Simulation summary

At the HSE06 (relaxed in HSE06) level, an O vacancy holding one H in amorphous In-Ga-Zn oxide (In:Ga:Zn = 4:1:1) (remark: a learned potential made the glass; not checked against measurements; leaves out levels buried in the valence band; some of its traps are shallow in r2SCAN, and may ionise in a larger cell) shows a σ_sites of the occupied KS defect level, charge -1 of 0.31 eV.
At the r2SCAN meta-GGA level, an O vacancy in amorphous In-Ga-Zn oxide (In:Ga:Zn = 2:1:3) (remark: a learned potential made the glass; probably too shallow; leaves out levels buried in the valence band; some of its traps are shallow in r2SCAN, and may ionise in a larger cell) shows a σ_sites of the occupied KS defect level, charge 0 of 0.29 eV.